Formula	Symmetry	Method	Result
Nb2RhPd	P4/mmm	r2SCAN	field gradient Vzz (Pd) -1.49 ×10²¹ V/m²; field gradient's asymmetry (Pd) 0.00; quadrupole coupling size (Pd) 23.7 MHz; highest NQR line (Pd) 7.11 MHz
Zr4GeTe5	No. 12	r2SCAN+rVV10	field gradient Vzz (Ge) -0.93 ×10²¹ V/m²; field gradient's asymmetry (Ge) 0.53; quadrupole coupling size (Ge) 4.41 MHz; highest NQR line (Ge) 0.718 MHz